ZrTiN$_2$O [Cc], (010) facet, thickness t = 5.4 Å
functional: r2SCAN+rVV10
remark: doubtful: it includes the strain energy of another functional's geometry
E$_{surf}$: 1.7 J/m²